Computed values

Q: What does rev-vdW-DF2 with HSE06 band edges give for La on Si's site in α-Si3N4 [P31c] (on the 6c site with 4 N neighbours at a mean 1.74 Å, with the pure elements as reservoirs) (remark: not converged with the cell's size; not checked against measurements)?
A: The formation energy with the Fermi level at midgap is 2.59 eV and the thermodynamically stable charge state at EF = E_VBM + Eg/2 is -1 e.

Q: What does LAK on r2SCAN geometries give for an O atom (bonded to 2 In, 1 Ga and 1 Zn; 3.06 Å from the defect) at an O vacancy (charge +2; the missing O was bonded to 2 In and 1 Ga; nearest metals In at 2.1 Å, In at 2.5 Å, Ga at 2.6 Å, Ga at 3.2 Å and Zn at 3.6 Å) in amorphous InGaZnO4 of low density (5.53 g/cm³) (remark: such values missed their lab check; a learned potential made the glass; includes a lasting rearrangement of the glass)?
A: The ¹⁷O quadrupolar coupling constant C_Q is -2.40 MHz.